Simulation summary

MgO (Fm-3m), Sc on Mg's site next to interstitial H, charge +1, spin 1/2, about C3v symmetry, nucleus: O with 1 H at 1.98 Å, 5 Mg at 2.08 to 2.23 Å and 1 Sc at 2.13 Å, 1.98 Å from the atom with the most spin, mean of 3 alike
functional: PBEsol on HSE06 geometries
remark: this charge is never the stable one
¹⁷O isotropic hyperfine coupling constant: -47.6 MHz
uniaxial hyperfine constant b of the oxygen-17 nucleus (A∥ = a + 2b): -16.4 MHz
quadrupolar coupling constant χ of oxygen-17: 0.53 MHz
site spin magnetisation (Voronoi-cell integration): 0.100 electrons

4H-silicon carbide, N replacing C neighboring Ti replacing Si, 4H polytype, charge 0, spin 1/2, on the hexagonal site of C and the quasi-cubic site of Si, about Cs symmetry, nucleus: Ti with 3 C at 2.01 to 2.13 Å and 1 N at 2.11 Å, part of the defect and with the most spin
functional: r2SCAN on HSE06 geometries
remark: transition-metal guests' couplings missed their lab check; the orbital term is left out, and may be large; in a test radical the isotropic part was over 25% off the all-electron value
dipolar hyperfine constant T for ⁴⁷Ti (A∥ = a_iso + 2T): 11.3 MHz

In-O bond breaking by OH⁻(aq) in In2O3 modeled as an InCl2(H2O)-OIn(OH)2(H2O) cluster, 1 M etchant, +3 explicit H2O, hydrolytic cleavage
functional: ωB97M-V/C-PCM//B3LYP-D4
remark: this method missed its lab check; the change with temperature is unreliable; the metal has fewer neighbors than in many solids, so may react far more easily than its film; the metal may hold too few waters; ωB97M-V's barriers on metals are below measured ones; forms with a further bridge, which can be much lower, were left out
per-bond log10 TST rate (rate in s⁻¹) for 1 M etchant at T = 80 °C: 8.0

the aqueous cleavage of the Si-H bond of Si(OSiH3)(SiH3)2-H (a cluster model of silicon's native oxide) by F⁻ with NH4⁺, 3 further explicit waters, etchant at 1 mol/L, its parts already together, associative path
functional: LC-ωPBE-D3(BJ)/SMD//B3LYP-D4
remark: this method missed its lab check
ΔGRC relative to isolated reactants (T = 25 °C): 18.1 kJ mol⁻¹
Gibbs free energy change for forming the intermediate adduct from the separated reactants at 25 °C: 32.2 kJ mol⁻¹
ΔG‡ of TS2 (Si–H scission with H transfer, 25 °C) measured from the separated reactants: 79.5 kJ mol⁻¹
G_rel of the product complex (25 °C, reference: infinitely separated reactants): -38.8 kJ mol⁻¹